4H-SiC [P63mc], interstitial N, 4H polytype, charge -1 | r²SCAN | distance from N to Si (the 3rd nearest Si) 1.99 Å | stretching force constant between N and Si (the 3rd nearest Si) 0.5 eV/Å² | distance from N to C (the 2nd nearest C) 2.36 Å | stretching force constant between N and C (the 2nd nearest C) 7.5 eV/Å² | distance from N to Si (the 4th nearest Si) 2.47 Å | stretching force constant between N and Si (the 4th nearest Si) 1.9 eV/Å²
Re [P63/mmc], dissolved Ca | r²SCAN (remark: this method missed its lab check on differences between solutes; may not be converged with the cell's size; this route is in doubt) | equilibrium activation energy of diffusion by vacancies, from its most stable site 4.00 eV
hexagonal AlN (P63mc) in which C substitutes for 1.39% of the Al (dopant concentration 6.7×10²⁰ cm⁻³), periodic neutral dopants, r2SCAN lattice of the undoped material, dopant site symmetry m, SOC not included | LAK on r2SCAN geometries (remark: not checked against measurements; another form is close in energy, and other methods may prefer it) | shift of the valence band edge on doping (aligned at the host's cores) 0.020 eV | spectral weight kept by the valence band edge 89 % | share of the valence band edge on C 0.0 % | spin splitting of the valence band edge (minority minus majority) 0.000 eV | shift of the conduction band edge on doping (aligned at the host's cores) -0.123 eV | spectral weight kept by the conduction band edge 74 %
unsupported 8-cation-layer Hf0.5Zr0.5O2 (011) slab cleaved from the monoclinic P21/c phase, alternating Hf/Zr layers, coverage of 3 HF per 38 Å² surface cell on each side | r2SCAN+rVV10 (remark: not checked against measurements; sensitive to the arrangement of H; the k-mesh can miss a band edge) | ionisation energy (face with the higher vacuum level) 7.93 eV | ionisation energy (face with the lower vacuum level) 7.87 eV | electron affinity (face with the higher vacuum level) 3.45 eV | electron affinity (face with the lower vacuum level) 3.39 eV | calculated band gap (counting any surface states) 4.5 eV
clean Ru(0001) surface, surface Ru atom (bonded to H and 9 Ru; level with the adsorbate-free surface's top heavy atom) beside intact adsorbed W(NtBu)2(NMe2)2, surface concentration Γ = 0.63 nm⁻² | RPBE ΔSCF on r2SCAN+rVV10 geometries (remark: its lab check passed, but had no case like this; partly dissociated, with a bond stretched by over 18%; at best metastable, as a reacted form is lower) | core-level Ru 3d5/2 binding energy (from the Fermi level, calibrated to one measured line) 279.64 eV | core-level Ru 3d5/2 binding-energy shift (relative to the substrate's own line) -0.35 eV
antipolar o-ZrO2 (Pbca) doped with 3.12 cat.% Sc and with Cl on 1.56% of the anion sites, fully relaxed, single Zr31ScO63Cl SQS | r²SCAN (remark: not checked against measurements) | shortest edge of the pseudocubic cell 5.058 Å | middle edge of the pseudocubic cell 5.109 Å | longest edge of the pseudocubic cell 5.282 Å
amorphous 10:1:1 indium-gallium-zinc oxide, O atom (bonded to 4 In; 3.42 Å from the defect) at interstitial H (charge -1; as a hydroxyl; nearest metals In at 2.5 Å, In at 2.7 Å, In at 2.8 Å, Ga at 2.8 Å and Ga at 2.9 Å) | r²SCAN (remark: such values missed their lab check; a learned potential made the glass; it may ionize in a larger cell; metals trap two of the electrons, and in HSE06 such forms are almost never as stable as charge +1) | quadrupole coupling C_Q of ¹⁷O 2.65 MHz | field-gradient asymmetry η 0.66
wurtzite GaN [P63mc], As on N's site next to As on N's site, charge +1, spin 1/2, about Cs symmetry, nucleus: As with 4 Ga at 2.28 to 2.34 Å, part of the defect and with the most spin, mean of 2 alike | DD-PBE0 on HSE06 geometries | quadrupole coupling eQVzz/h of ⁷⁵As 141 MHz | net spin on the atom (in its Voronoi cell) 0.264 electrons
HCN* on Al-terminated Ni2Al3(10-11) | detailed balance with unit sticking on RPBE//rev-vdW-DF2 (remark: the same calculation in rev-vdW-DF2 missed its lab check on binding energies) | log10 of the desorption rate constant in s⁻¹ (200 °C) -0.8 | log10 of the desorption rate constant in s⁻¹ (300 °C) 2.4 | log10 of the desorption rate constant in s⁻¹ (400 °C) 4.5
hydroxylated monoclinic HfO2 (-111) with terminal and bridging OH densities of 2.3 and 2.3 nm⁻² respectively, reaction O-H* + SiI4 → O-SiI3* + HI (first ligand exchange), periodic cell with a 1.31 nm² cross section | r2SCAN+rVV10 (remark: the reference surface relaxed to a lower form; the surface rearranged as it relaxed) | length of the new Si-O bond in the product 1.58 Å
the gas-phase addition MoO2Cl2 + SiCl(CH3)3 → MoO(Si(CH3)3(O))Cl3 | ωB97M-V//ωB97X-D3(BJ) (remark: not checked against measurements) | activation enthalpy at 298 K (from separated reactants, singlet path) 85.9 kJ/mol
amorphous 1:4:1 indium-gallium-zinc oxide, Ga atom (bonded to 4 O; 3.86 Å from the defect) at interstitial H (charge -1; as a hydroxyl; nearest metals Ga at 2.4 Å, Ga at 2.5 Å, Ga at 2.6 Å, Ga at 3.0 Å and In at 3.1 Å) | LAK on r2SCAN geometries (remark: such values missed their lab check; a learned potential made the glass; metals trap two of the electrons, and in HSE06 such forms are almost never as stable as charge +1) | quadrupole coupling C_Q of ⁷¹Ga 6.7 MHz
OH-terminated amorphous SiO2 (4.1 OH nm⁻²), band of the Si-O stretch of OH bonded to Si (mixed with the bend of OH bonded to Si; Si-O stretch of O bonded to Hf and Si; the higher in wavenumber of 2 such; 2 modes per cell) at the reacting site before the step O-H* + (O)2Hf(C5H5)(NMe2)* → (O)3Hf(C5H5)* + HNMe2 (earlier: HfCp(NMe2)3 binds at O-H and loses NMe2 as HNMe2, then the grafted group loses NMe2 as HNMe2 to another O-H), lateral cell size 1.5 nm² | r2SCAN+rVV10 (remark: not checked against measurements; one small patch, and a learned potential made the glass) | infrared intensity (per cell, field normal to the surface) 30 km/mol
amorphous InZnO_x (In/Zn = 1/3), O atom (bonded to 4 Zn; 3.06 Å from the defect) at interstitial H (charge -1; as H on metal; nearest metals Zn at 1.6 Å, In at 1.9 Å, Zn at 2.4 Å, Zn at 3.1 Å and Zn at 3.4 Å) | HSE06 on r2SCAN geometries (remark: such values missed their lab check; a learned potential made the glass; usually not the lowest form at this charge) | quadrupole coupling C_Q of ¹⁷O 1.32 MHz
HNMe2 adsorbed on bare IrO2(110), coverage 0.83 per nm², intact | r2SCAN+rVV10 (remark: the thin slab distorts) | net Bader charge on the adsorbate 0.31 e | work function change on adsorption -0.98 eV
amorphous In-Ga oxide (In:Ga = 1:2), O atom (bonded to 1 In and 2 Ga; 3.30 Å from the defect) at an O vacancy holding one H (charge +1; as H on metal; the missing O was bonded to 3 Ga; nearest metals Ga at 1.9 Å, Ga at 1.9 Å, Ga at 2.6 Å, In at 3.2 Å and Ga at 3.3 Å) | r²SCAN (remark: not checked against measurements; a learned potential made the glass; without the cell's charged background, about 0.2 eV higher per unit of positive charge; with the core hole its sign may differ) | initial-state O 1s binding-energy shift (relative to its element's mean in the defect-free film) 0.29 eV | initial-state O 1s binding-energy shift (relative to the same atom without the defect) -0.13 eV
hydroxylated monoclinic ZrO2(001), with 7.5 bridging OH per nm², band of the O-H stretch of hydrogen-bonded OH bonded to two Zr (the higher in wavenumber of 2 such; 2 modes per cell) at the reacting site after the step O-H* + SiMe3(NMe2) → O-SiMe3* + HNMe2, 1.1 nm² cell | r2SCAN+rVV10 (remark: such values missed their lab check in r2SCAN+rVV10; the product may have lower forms; rough for a hydrogen-bonded group) | anharmonic wavenumber (Morse estimate) 3198 cm-1
(2×1)-reconstructed Si0.5Ge0.5(100) surface with every dimer atom capped by a single Cl, one impact of a neutral 35 eV Ar atom, θ = 0°, impact point 0.1 Å from the topmost atom, Cl, trajectory 0.10 Å from Cl sitting 2.0 Å above the top and 0.75 Å from top-level Ge, T = 0 K, depth measured downward from the host's top atom, negative above it | r2SCAN molecular dynamics (remark: one trajectory, not a mean) | kinetic energy of the projectile (at 53.5 fs) 1.55 eV | kinetic energy of the projectile (at 75.4 fs) 1.56 eV | kinetic energy of the projectile (at 99.5 fs) 1.55 eV | kinetic energy of the projectile (at 123.8 fs) 1.55 eV
polar Pca2₁ phase of HfO2 with 6.25 cat.% La and 6.25 cat.% Nb, coherent with the (001) plane of the polar phase at +2% biaxial strain, in its own most stable orientation, one SQS supercell (Hf28La2Nb2O64) | r2SCAN+rVV10 | effective coordination number of La 6.8 | mean bond length of La 2.385 Å | effective coordination number of Hf 6.5 | mean bond length of Hf 2.138 Å | effective coordination number of Nb 5.9 | mean bond length of Nb 2.033 Å
ordered ZnSe0.25S0.75 [P-43m], Zn-site Pt, alloy with an ordered atomic arrangement | r2SCAN with HSE06 band edges (remark: spin-orbit coupling matters here, and is left out; less sure for a partly filled d or f shell; the host's gap may be too narrow) | transition level above valence band (+1/0) 0.82 eV | transition level below conduction band (+1/0) 2.21 eV | transition level above valence band (0/-1) 1.78 eV | transition level below conduction band (0/-1) 1.25 eV | transition level above valence band (-1/-2) 2.60 eV | transition level below conduction band (-1/-2) 0.43 eV
single Na atom adsorbed on monolayer 1T-SnS2 | transition-state theory on HSE06//r2SCAN+rVV10 with r2SCAN+rVV10's prefactor (remark: the same calculation in r2SCAN+rVV10 missed its lab check on barriers; the program warned about an electronic state; may depend on the cell and k-mesh) | rate per path of hopping in the easiest direction (25 °C) 3.3e+10 s⁻¹ | rate per path of hopping in the easiest direction (100 °C) 7.9e+10 s⁻¹
β-Si3N4, complex of the H interstitial and a N-site vacancy, N site, CN = 3 (Si), d_avg = 1.73 Å, M = 1 μB (q = +1), 0 μB (q = 0), metastable at q = +1 | DD-r2SCAN (remark: one charge is never the lowest (negative U)) | transition level above valence band (+1/0) 1.44 eV | transition level below conduction band (+1/0) 5.51 eV
bare Ni(111) surface, ordered monolayer of the phosphonic acid C18H39O3P (R-PO(OH)2 → RPO3* + H2, R = octadecyl) | BEEF-vdW on rev-vdW-DF2 geometries (remark: this kind of calculation missed its lab check) | packing density with the lowest energy per molecule (out of 3.21, 3.85 and 4.81) 3.21 molecules/nm²
amorphous La2Si2O7, reaction La-O + H2 → La-H + H-O of one molecule with one La-O bond, at one 2.43 Å bond picked as typical, with the attacked La bonded to 8 O, and the leaving O to 1 Si and 2 La at angles of 108° and 157° to the bond | r2SCAN+rVV10 (remark: this method missed its lab check on reaction energies; a learned potential made the glass; other bonds change too; the search is unsure in glasses with a metal; the attacked bond doesn't fully break) | free energy of reaction (each gas at 1 bar, 25 °C) 2.19 eV | free energy of reaction (each gas at 1 bar, 400 °C) 2.69 eV | free energy of reaction (each gas at 1 bar, 900 °C) 3.37 eV